Na$_8$Tl$_2$Cl$_3$F$_5$Br$_2$ (Pm) / LDA (remark: doubtful: it includes the strain energy of another functional's geometry) / energy of mixing from Na4TlCl4Br and Na4TlF4Br in the R-3m structure 27.84 meV/atom
Ge3N2O3 (Cmcm) / MACE-MPA-0+D3(BJ) (machine-learned potential) / bulk modulus 153 GPa
B$_2$AsSb (P3m1) / rSCAN / volume 16 Å³ per atom
cotunnite-type barium dihydride (100), 9.9 Å film / WC / calculated smallest direct gap 2.982 eV